DFT results

HSE06 gives N substituting for Se in Cd6SSe2Te3 (space group C222) (1 in 4) (remark: doubtful: the run may have ended in a false, metastable or unconverged electronic or spin state) a calculated largest spacing between adjacent energy levels near the Fermi level of 0.934 eV.
PBEsol gives the (100) surface plane of tetragonal Zr₄N₃ (space group I4/mmm) (film thickness 9.1 Å) a vacuum work function of 2.8 eV.
HSE12s predicts that the (100) surface plane of tetragonal YSc₂ZrSb₂ (space group I4mm) (film thickness 8.3 Å) has a calculated band-gap energy of 0.0 eV.
HSE06 predicts that copper incorporated on the silver sublattice (Cu_Ag) in tetragonal RhPtAg (space group P4/nmm) (25% Cu-doped) has an electronic DOS in a window of about ±0.4 eV centered on the Fermi energy of 0.579 states/eV per atom.
LDA predicts that a slab cut parallel to the (001) plane of WMoIrAg (film thickness ~10 Å, plane indexed on the ordered lattice) has a vacuum work function of 4.6 eV.
r2SCAN predicts that ZnP2 (space group Pna21) has a CBM effective mass of 0.49 mₑ.
SCAN+rVV10 gives tungsten incorporated on the silicon sublattice (W_Si) in cubic calcium metasilicate perovskite (space group Pm3̄m) (1 in every 8 substituted) a total spin moment per cell of 2 μB.
r2SCAN gives the (11-20) surface of MoCo3Si5 (space group P3m1) (5.7 Å film) a specific surface energy of 2.2 J m-2.
r2SCAN predicts that the (100) surface plane of tetragonal MoNi₈ (space group I4/mmm) (film thickness 3.7 Å) has an electronic DOS in a window of about ±0.2 eV centered on the Fermi energy of 0.966 states/eV per atom, a spin polarization ratio near the Fermi energy of -44.29 % and a highest spin moment of any atom of 0.742 μB.
vdW-DF-cx gives the (110) surface plane of tetragonal CrIr₂Zn (space group P4/mmm) (film thickness 7.7 Å) a calculated band-gap energy of 0.0 eV.
PBEsol predicts that molybdenum incorporated on the tantalum sublattice (Mo_Ta) (site 3 of 3) in trigonal VTaC₂ (space group P3) (1 in every 9 substituted) has an electronic DOS in a window of about ±0.4 eV centered on the Fermi energy of 0.508 states/eV per atom.
LAK gives selenium incorporated on the zinc sublattice (Se_Zn) in wurtzite zinc sulfide (1 in every 18 substituted) a calculated largest spacing between adjacent energy levels near the Fermi level of 1.819 eV and a calculated E_LUMO − E_HOMO of 1.819 eV. Experimentally, undoped ZnS (2H, P63mc) has a band gap of 3.91 eV (2 K, gap at Gamma).
r2SCAN gives the (110) surface of InSn3Se4 (space group P4/mmm) (11.8 Å film) a specific surface energy of 0.1 J m-2.
r2SCAN gives yttrium incorporated on the strontium sublattice (Y_Sr) (site 1 of 2) in tetragonal Sr₃Zr₂RuO₉ (space group P4/mmm) (1 in every 6 substituted) (remark: doubtful) a total spin moment per cell of 3.08 μB.
r²SCAN+rVV10+SOC predicts that gold incorporated on the platinum sublattice (Au_Pt) (site 1 of 3) in trigonal Pt₃Ni₂CuAl₉ (space group P3m1) (1 in every 9 substituted) (remark: doubtful: it includes the strain energy of another functional's geometry) has a ΔE_sub of 1.5 eV.
SevenNet-0 (machine-learned potential) predicts that the (110) surface plane of triclinic Ag₂PdSnF₈ (space group P1̄) (film thickness 3.7 Å) (remark: doubtful) has a specific surface energy of 0.1 J m-2.
PBEsol gives a slab cut parallel to the (100) plane of Au₈Ag₃ (film thickness ~13 Å, {510}-oriented with respect to the parent cubic axes, Pt in place of the outermost Au) an electronic DOS in a window of about ±0.2 eV centered on the Fermi energy of 0.314 states/eV per atom.
PBEsol predicts that antimony incorporated on the bismuth sublattice (Sb_Bi) in rhombohedral BiRhF₆ (space group R3̄) (1 in every 4 substituted) has a ΔE_sub of 0.6 eV.
r²SCAN+SOC gives the (0001) surface plane of rhombohedral MgPt₃Ga₃ (space group R3̄) (film thickness 11.5 Å) a calculated band-gap energy of 0.0 eV.
r²SCAN+D3(BJ) gives a 2D form of monoclinic NaOsOCl₄ (space group C2/m) (thickness of 2 layers) (remark: doubtful) an electronic DOS in a window of about ±0.2 eV centered on the Fermi energy of 0.512 states/eV per atom, a spin polarization ratio near the Fermi energy of -45.54 % and a highest spin moment of any atom of 0.323 μB.
PET-MAD-S 1.6 (machine-learned potential) gives a neutral nitrogen vacancy (V_N) (site 5 of 5) in trigonal Nb₃Mo₃CN₅ (space group P3m1) (48 atoms per supercell, pure elements as reference) an energy of formation of 0.9 eV.
r2SCAN predicts that rhombohedral Cd₈SeTe₇ (space group R3m) has an a-axis lattice constant of 4.602 angstrom and a c of 90.08 angstrom.
OFR2 gives a 2D form of orthorhombic diphosphorus trisulfide (space group Pmn2₁) (thickness of 2 layers) an ionisation energy of 6.0 eV.
DD-r²SCANH gives triclinic TlInAs₂P₄Se₁₂ (space group P1) a calculated band-gap energy of 2.0 eV.